Calculated properties

Formula  Symmetry  Method  Cell volume per atom [Å³/atom]
MoAl2Sr3O9  No. 164  r²SCAN  11.3
PdMg2Sr  No. 63  r²SCAN  25.4
HfAgLiSe3  No. 11  r²SCAN  22.9
C12H11BrN2O2S  No. 2  r2SCAN+rVV10  10.6
TlMn2S4  P2/m  r²SCAN  22.7
NbVRh6  P4/mmm  r²SCAN  13.9
YbTiSbO6  P312  r²SCAN  12.2
Th6Si2PTe3  No. 12  r2SCAN+rVV10  29.1